[LAK on r²SCAN geometries] a-In–Ga–Zn–O with cation ratio In:Ga:Zn = 5:1:6, In atom (bonded to 5 O at 2.04 to 2.27 Å), defect-free, quenched sample 1 (remark: such values missed their lab check, which had only other elements; a learned potential made the glass): C_Q(¹¹⁵In) = -114 MHz
[r²SCAN with semicore states] a-InGaZnO4 (cooling rate 270 K/ps), In atom (bonded to 6 O at 2.12 to 2.32 Å), defect-free, quenched sample 8 (remark: such values missed their lab check, which had only other elements; a learned potential made the glass; the sign means little, as η is near 1): C_Q(¹¹⁵In) = -100 MHz
[HSE06 on r²SCAN geometries] a-In–Ga–Zn–O with cation ratio In:Ga:Zn = 10:1:1, In atom (bonded to 5 O at 2.07 to 2.28 Å), defect-free, quenched sample 2 (remark: such values missed their lab check, which had only other elements; a learned potential made the glass): C_Q(¹¹⁵In) = 139 MHz
[r2SCAN] amorphous In-Ga-Zn oxide (In:Ga:Zn = 3:1:2), In atom (bonded to 6 O; 3.80 Å from the defect) at an O vacancy holding two H (charge +2; as one H on metal and a hydroxyl; the missing O was bonded to 2 In, 1 Ga and 1 Zn; nearest metals In at 2.0 Å, In at 2.2 Å, Ga at 2.2 Å, Zn at 2.9 Å and Ga at 3.4 Å) (remark: such values missed their lab check, which had only other elements; a learned potential made the glass; the sign means little, as η is near 1): C_Q(¹¹⁵In) = 381 MHz, EFG asymmetry parameter η = 0.92
[r²SCAN with semicore states] indium gallium oxide (amorphous, 3 In per 1 Ga), In atom (bonded to 5 O at 2.03 to 2.31 Å), defect-free, quenched sample 4 (remark: such values missed their lab check, which had only other elements; a learned potential made the glass): C_Q(¹¹⁵In) = 306 MHz
[LAK on r²SCAN geometries] a-In–Ga–Zn–O with cation ratio In:Ga:Zn = 2:1:1, In atom (bonded to 5 O; 3.81 Å from the defect) at interstitial H (charge -1; as H on metal; nearest metals In at 1.9 Å, In at 2.0 Å, Ga at 3.2 Å, Ga at 3.3 Å and In at 3.3 Å) (remark: such values missed their lab check, which had only other elements; a learned potential made the glass; usually not the lowest form at this charge): C_Q(¹¹⁵In) = 203 MHz
[r²SCAN with semicore states] amorphous In-Zn oxide (In:Zn = 2:1), In atom (bonded to 5 O at 2.04 to 2.24 Å) (the lower in coupling of 2 such), defect-free, quenched sample 2 (remark: such values missed their lab check, which had only other elements; a learned potential made the glass): C_Q(¹¹⁵In) = 116 MHz
[LAK on r²SCAN geometries] a-In–Ga–Zn–O with cation ratio In:Ga:Zn = 2:1:2, In atom (bonded to 5 O; 3.86 Å from the defect) at interstitial H (charge +1; as a hydroxyl; nearest metals In at 2.6 Å, Zn at 2.7 Å, In at 2.7 Å, In at 2.7 Å and In at 2.8 Å) (remark: such values missed their lab check, which had only other elements; a learned potential made the glass): C_Q(¹¹⁵In) = 162 MHz
[r2SCAN] indium zinc oxide (amorphous, 5 In per 1 Zn), In atom (bonded to 6 O; 3.28 Å from the defect) at interstitial H (charge -1; as H on metal; nearest metals In at 1.8 Å, In at 2.6 Å, In at 2.7 Å, In at 3.0 Å and In at 3.1 Å) (remark: such values missed their lab check, which had only other elements; a learned potential made the glass; usually not the lowest form at this charge): C_Q(¹¹⁵In) = 340 MHz, EFG asymmetry parameter η = 0.63
[HSE06 on r²SCAN geometries] a-In–Ga–Zn–O with cation ratio In:Ga:Zn = 5:1:3, In atom (bonded to 6 O; 2.79 Å from the defect) at interstitial H (charge +1; as a hydroxyl; nearest metals Zn at 2.6 Å, In at 2.8 Å, Zn at 2.8 Å, In at 2.9 Å and Ga at 3.0 Å) (remark: such values missed their lab check, which had only other elements; a learned potential made the glass; includes a lasting rearrangement of the glass): C_Q(¹¹⁵In) = 264 MHz
[LAK on r²SCAN geometries] amorphous In2O3, In atom (bonded to 6 O; 3.07 Å from the defect) at interstitial H (charge +1; as a hydroxyl; nearest metals In at 2.6 Å, In at 2.7 Å, In at 2.8 Å, In at 2.9 Å and In at 3.1 Å) (remark: such values missed their lab check, which had only other elements; a learned potential made the glass): C_Q(¹¹⁵In) = -235 MHz
[LAK on r²SCAN geometries] indium gallium oxide (amorphous, 1 In per 1 Ga), In atom (bonded to 6 O; 3.50 Å from the defect) at an O vacancy holding two H (charge +2; as one H on metal and a hydroxyl; the missing O was bonded to 1 In and 2 Ga; nearest metals Ga at 1.8 Å, Ga at 1.9 Å, In at 2.4 Å, Ga at 3.4 Å and In at 3.8 Å) (remark: such values missed their lab check, which had only other elements; a learned potential made the glass): C_Q(¹¹⁵In) = 160 MHz